Computed values

According to r2SCAN, of the electrons alone, at long wavelengths, rhombohedral C3Ga2N6 (space group R-3c, no. 167) has a refractive index of 2.051 and a birefringence of 0.681.
At the r2SCAN+rVV10 level, BaY2Si2O7F2 (space group P-1) shows a largest Brillouin figure n⁷p²/ρv of 70.4 10⁻⁹ m² s/kg, a change of the mean refractive index with pressure of 3.32 10⁻³ per GPa, a largest stress-optic coefficient of 4.3 per TPa and a largest acousto-optic figure of merit for longitudinal sound of 1.47 10⁻¹⁵ s³/kg.
According to r2SCAN+rVV10, CsTh2Se6 (space group Immm) has a density of 6.45 g/cm³, an energy above competing phases of -35 meV/atom, a cohesive energy of 5.01 eV/atom and a states at Fermi level of 0.08 per eV per atom.
At the DFT (r2SCAN) level, orthorhombic BiCHf3 (space group Cmcm, no. 63) shows a density of 13.36 g/cm³, an energy above competing phases of 0 meV/atom, a cohesive energy of 6.38 eV/atom and a states at Fermi level of 0.41 per eV per atom.
At the time-dependent r2SCAN level, hexagonal B3Ru2 (space group P63/mmc, no. 194) shows a main peak of electron energy loss by TDDFT of 27.6 eV.
According to DFT (r2SCAN), trigonal AlLiMg2S4 (space group P3m1, no. 156) has a magnetic moment of 0.00 μB per atom.
At the phonons alone in PBEsol, at 300 K level, Na2Tl (space group Cmcm) shows a mean free path of electrons at 300 K of 5.8 nm.
At the DFT (r2SCAN) level, monoclinic Ag2Br6Hg7P8 (space group C2/m, no. 12) shows an electron effective mass of 0.58 electron masses.
At the DFT-LDA level, orthorhombic ordered Zr0.5Ti0.5O2 (space group Pca21, no. 29) shows a volume of 10.3 Å³ per atom.
According to DFT (r2SCAN), tetragonal BiO2Pa2 (space group I4/mmm, no. 139) has a largest atomic moment of 0.96 μB, a magnetisation of 0.35 T, a size of the spin polarisation at Fermi level of 100 % and a lead of parallel spins over the best other order of 50 meV per magnetic atom.
According to r2SCAN+rVV10, CsCl-type TlBr (space group Pm-3m) has a calculated band gap of 2.18 eV. In experiments on it, the band gap is 2.68 eV (CsCl type, indirect).
According to Boltzmann equation in PET-MAD, on a structure that the potential relaxed and DFT didn't, Rb2PdPt2Se4 (space group Fmmm) (temperature: 300) has a mean lattice thermal conductivity at 300 K by the Boltzmann equation in a learned potential of 0.77 W/(m K), a lattice thermal conductivity in its best direction at 300 K by the Boltzmann equation in a learned potential of 1.37 W/(m K), a lattice thermal conductivity in its worst direction at 300 K by the Boltzmann equation in a learned potential of 0.21 W/(m K), a ratio of the best direction's lattice thermal conductivity to the worst's at 300 K by the Boltzmann equation in a learned potential of 6.67, a mean lattice thermal conductivity with one isotope of each element at 300 K by the Boltzmann equation in a learned potential of 0.78 W/(m K) and a mean width of the phonons, as a share of their frequency, at 300 K by the Boltzmann equation in a learned potential of 3.8 %.